Task: estimate the HSE06 (partly with r2SCAN force constants) + T-matrix result for a nitrogen substitutional on oxygen (N_O) in cassiterite (SnO₂) (q = -1) (remark: not checked against measurements; the defect's scattering is probably a little low; a charged defect's resonance can depend on the cell's size).
Answer: lowest resonant phonon-scattering frequency (sharp or broad, from the scattering phase shifts) 7.0 THz

Task: estimate the binary-encounter-Bethe (BEB) theory on G0W0 levels//ωB97X-D3(BJ) result for gaseous GeCpMe3 (name: (cyclopentadienyl)trimethylgermane) (remark: not checked against measurements).
Answer: total electron-impact ionization cross section at 70 eV 26.0 Å², total electron-impact ionization cross section at 100 eV 24.9 Å², total electron-impact ionization cross section at 200 eV 19.3 Å², total electron-impact ionization cross section at 500 eV 11.1 Å² and total electron-impact ionization cross section at 1000 eV 6.65 Å²